DFT results

compound, symmetry, system, theory, remark, result
amorphous oxide with a metal composition of In:Ga:Zn = 10:1:1, -, "O atom (bonded to 2 In and 1 Zn; 3.71 Å from the defect) at an O vacancy (charge +2; the missing O was bonded to 4 In; nearest metals In at 2.0 Å, In at 2.2 Å, In at 2.3 Å, In at 2.3 Å and Ga at 3.4 Å)", r2SCAN meta-GGA, "not checked against measurements; a learned potential made the glass; without the cell's charged background, about 0.2 eV higher per unit of positive charge; with the core hole its sign may differ", "ΔE_B(O 1s, initial state) with respect to the pristine-film O average -0.30 eV; initial-state O 1s core-level binding energy shift relative to the same atom in the defect-free structure 0.12 eV"
Rh atom inserted into amorphous Al₃O₃N, -, "net charge -1, Fermi energy at midgap, cell average over ground-state sites", DD-PBE0 on r2SCAN geometries, not checked against measurements; a learned potential made the glass, formation energy with μ_Rh set to the energy of an isolated Rh atom -0.63 eV
amorphous Ga-Zn oxide (Ga:Zn = 1:1), -, hydroxyl's O at interstitial H (charge +1), r2SCAN with half a core hole, such values missed their lab check; a learned potential made the glass; some sites include a lasting rearrangement of the glass, "O K-edge XAS center-of-mass shift vs. the same atom with no defect (avg. of 32 sites) 1.30 eV; first-moment (centroid) shift ΔE of the O K-edge absorption versus the same atom in the defect-free host, lowest of 32 sites 0.91 eV; shift in the centre of gravity of the O K-edge absorption with respect to the same atom in the absence of the defect, maximum across 32 sites 1.87 eV; O K-edge NEXAFS centroid shift scatter (1σ, N = 32 sites) 0.23 eV; averaged shift in the mean absorption energy of the O K edge relative to the same atom without the defect, 6 sites bonded to 2 Ga 1.41 eV; mean O K-edge XAS centroid shift for the 12 sites bonded to 1 Ga and 1 Zn, relative to the same atom in the defect-free structure 1.27 eV"
cubic RuTi, No. 221, "osmium diffusing by the vacancy mechanism, Ti-site substitutional–vacancy pair, vacancy also on the Ti site", RPBE on r2SCAN geometries, not checked against measurements; an upper bound; activation energies built on it missed their lab check, "activation energy for migration in three dimensions 2.73 eV; E_saddle,max (solute hops) − E_min (solute–vacancy pair) 1.87 eV"
V_In near the HfO₂/In-terminated InAs(001) interface, -, "0.2 Å into the InAs from interface 2, the lower cation-terminated (001) face of InAs against HfO2, at a site bonded to 2 As + 3 O, Fermi level at the VBM of InAs, against tetragonal In", HSE06 hybrid DFT, one site in one model; includes a wider rearrangement of the stack; the carrier is trapped on other atoms nearby; the defect moves or rebonds away from this site; not converged with the cell's size; a hybrid's energy for a metal is a doubtful reference; not checked against measurements, ΔH_f (q = 0) 2.79 eV
ordered Hf₀.₅Zr₀.₅O₂, No. 7, "strontium substitutional on hafnium neighboring a fluorine substitutional on oxygen, alloy with ordered site occupancies, energetically preferred defect structure taken separately for each charge", HSE06 hybrid DFT, not checked against measurements, "algebraically smallest eigenvalue of P_ij, the elastic dipole tensor, in the -1 charge state with E_F at the valence-band edge (positive if the crystal expands) 13.9 eV; intermediate principal value of the elastic dipole tensor (positive = expansive) for charge state -1, Fermi level at the VBM 16.8 eV; largest principal value of the elastic dipole tensor in charge state -1 with the Fermi level at the VBM (positive for lattice expansion) 23.9 eV"
In-Ga-O in the amorphous phase (In:Ga at. ratio 2:1), -, "O atom (bonded to 2 In and 2 Ga at 2.03 to 2.29 Å), melt-quench model no. 4, without defects", HSE06 on r2SCAN geometries, such values missed their lab check; a learned potential made the glass, ¹⁷O C_Q 2.86 MHz
"polar o-phase Hf₀.₅Zr₀.₅O₂ (Pca21, No. 29) with S at an anion-site fraction of 6.25%", -, "zero stress, single Hf₁₆Zr₁₆O₆₀S₄ SQS cell, homogeneous polarization switching with polar and spacer layers interchanged", r2SCAN meta-GGA, not checked against measurements, polarization reversal barrier 101.1 meV per formula unit; total energy change on polarization reversal with the dopant configuration frozen 76.7 meV per formula unit; P_s along c (ΔP/2) 57.6 μC/cm²